{"compound": "tetragonal Pd4NiCu3", "space_group": "P4/mmm", "method": "mBEEF", "remark": "doubtful: it includes the strain energy of another functional's geometry", "formation energy from the elements [eV per atom]": -0.09}
{"compound": "hexagonal Ti10VCr", "space_group": "P-62m", "system": "periodic 1/1 multilayer", "method": "r²SCAN", "formation energy from the elements [eV per atom]": 0.09}
{"compound": "tetragonal MgLa2N2", "space_group": "I4/mmm", "method": "r²SCAN", "V/N [Å3/atom]": 19.4}
{"compound": "trigonal Mg2CrMoN4", "space_group": "P-3m1", "system": "periodic 2/2 multilayer", "method": "HSE", "electronic DOS in a window of about ±0.4 eV centered on the Fermi energy [states/eV per atom]": 0.028}
{"compound": "tetragonal CaPbP2", "space_group": "I-42d", "method": "r²SCAN", "formation energy from the elements [eV per atom]": -0.38}
{"compound": "tetragonal MnNiS2", "space_group": "P-4m2", "method": "rev-vdW-DF2", "formation energy from the elements [eV per atom]": -0.60}
{"compound": "tetragonal Fe3Pd4Ni", "space_group": "I4/mmm", "method": "HSE12", "remark": "doubtful: the cells may be in different spin or electronic states, so their differences needn't come from the stated change", "total magnetic moment per atom [μB/atom]": 1.52}
{"compound": "PdPtSe4", "space_group": "Pca21", "system": "2 + 2 superlattice", "method": "PET-OMAD-S (machine-learned potential)", "bulk elastic modulus [GPa]": 102}
{"compound": "rhombohedral TiPt2S6", "space_group": "R-3", "method": "HSE06+D3", "computed electronic band gap [eV]": 1.85}
{"compound": "monoclinic BaSrSe4Te2", "space_group": "P21", "system": "periodic 2/2 multilayer", "method": "r²SCAN", "computed electronic band gap [eV]": 1.31}
{"compound": "LaPdGe2Si", "space_group": "I4mm", "method": "WC", "remark": "doubtful: it includes the strain energy of another functional's geometry", "formation energy from the elements [eV per atom]": -0.75}
{"compound": "triclinic ScGaInAlN4", "space_group": "P1", "system": "periodic 2/2 multilayer", "method": "LDA", "remark": "doubtful: it includes the strain energy of another functional's geometry", "formation energy from the elements [eV per atom]": -1.30}
{"compound": "CoNiFe2", "space_group": "Imm2", "method": "LDA", "total magnetic moment per atom [μB/atom]": 1.55}
{"compound": "rhombohedral Lu4Sb2BiAs", "space_group": "R-3m", "system": "periodic 2/2 multilayer", "method": "r²SCAN", "electronic DOS in a window of about ±0.4 eV centered on the Fermi energy [states/eV per atom]": 0.126}
{"compound": "Cs2LaScCd2S6", "space_group": "C2/m", "system": "1 + 1 superlattice", "method": "PET-OMat-S (machine-learned potential)", "V/N [Å3/atom]": 29.8}
{"compound": "monoclinic IrRuO4", "space_group": "P21", "system": "periodic 2/2 multilayer", "method": "SevenNet-l3i5 (machine-learned potential)", "Hill-averaged shear modulus G_H [GPa]": 103.5, "Young's modulus (Voigt–Reuss–Hill average) [GPa]": 276.1, "Hill-averaged Poisson ratio": 0.334, "longitudinal sound velocity v_l (polycrystalline) [km/s]": 6.434, "aggregate shear-wave velocity V_S [km/s]": 3.212, "Debye temperature from elastic constants [K]": 500.4}
{"compound": "orthorhombic FeRuSi4", "space_group": "Pmma", "system": "periodic 2/2 multilayer", "method": "SCAN", "V/N [Å3/atom]": 13.1}
{"compound": "trigonal Ca2MgH6", "space_group": "P-3m1", "method": "LMBJ", "hole effective mass (harmonic mean over directions) [m₀]": 0.594}
{"compound": "V4AlInC2", "space_group": "P-6m2", "system": "1 + 1 superlattice", "method": "BEEF-vdW", "V/N [Å3/atom]": 12.8}
{"compound": "tetragonal Mn2AlIn", "space_group": "P4/mmm", "method": "GGA-PBEsol", "cell length a [Å]": 3.957, "c lattice constant [Å]": 3.728, "density [g/cc]": 7.158, "avg. NN distance r_NN [Å]": 2.718, "average distance from In to its 12 nearest neighbors [Å]": 2.745}
{"compound": "Fe3CoIn4", "space_group": "P4/mmm", "method": "SevenNet-l3i5 (machine-learned potential)", "V/N [Å3/atom]": 15.9}
{"compound": "CoPb2", "space_group": "I4/mcm", "method": "SevenNet-0 (machine-learned potential)", "elastic stiffness coefficient c44 [GPa]": 16.47, "highest zone-center phonon frequency of the computed cell [cm⁻¹]": 144.3, "Hill-averaged Poisson ratio": 0.374, "longitudinal sound velocity v_l (polycrystalline) [km/s]": 2.808, "aggregate shear-wave velocity V_S [km/s]": 1.258, "Debye temperature from elastic constants [K]": 152.1}
{"compound": "monoclinic TiHfCN", "space_group": "C2/m", "method": "HSE", "electronic DOS in a window of about ±0.4 eV centered on the Fermi energy [states/eV per atom]": 0.243}
{"compound": "orthorhombic AlGaSe3", "space_group": "Pmm2", "system": "periodic 2/2 multilayer", "method": "r2SCAN+D4", "computed electronic band gap [eV]": 1.46}